First-principles data

DFT (r2SCAN) gives Rb2TlCuF6 (space group Fm-3m) an average volume per atom of 17 A^3/atom.
DFT (r2SCAN) predicts that IrPt2B2 (space group R3m) has a magnetic moment per atom of 0.0 μ_B/atom.
r²SCAN+rVV10 gives Sc2ZrAs2Se2 (space group P21/c) a formation energy of -1.6 eV per atom.
DFT (r2SCAN) gives Na2CdSn (space group P63/mmc) a shear modulus of elasticity of 20.6 GPa and a Young's modulus E of 49 GPa.
r²SCAN+rVV10 predicts that PdTcCl6 (space group P-31c) has a largest local moment of 2.00 Bohr magnetons and a μ_0M_s of 0.00 T.
isotropic Eliashberg theory in PBEsol predicts that HfTi3Al2 (space group P-6m2) has a superconducting critical temperature T_c from the isotropic Eliashberg equations of 1.1 K.
r²SCAN+rVV10 predicts that AlSbO3 (space group P-31c) has a formation energy of -2.4 eV per atom.
DFT (r2SCAN) predicts that Ni3Fe3Nb2O12 (space group P1) has a magnetic moment per atom of 0.4 μ_B/atom.
r²SCAN+U gives CoMn2O6 (space group P42/mnm) a μ_0M_s of 0.00 T.
DFT (r2SCAN) gives Hf3Mn2Si3 (space group P63/mcm) a ρ of 9.43 g cm⁻³, a cohesive energy of the solid of 5.55 eV per atom and a density of states at the Fermi level of 0.416 per eV per atom.
DFT (r2SCAN) gives strontium lanthanum aluminate (space group I4mm) a formation energy of -3.4 eV per atom.
DFT (r2SCAN) gives Nb4B3C2 (space group Cmcm) a ρ of 7.42 g cm⁻³, a decomposition energy ΔE_d (compound minus competing phases) of -5 meV/atom, a cohesive energy of the solid of 7.38 eV per atom and a density of states at the Fermi level of 0.18 per eV per atom.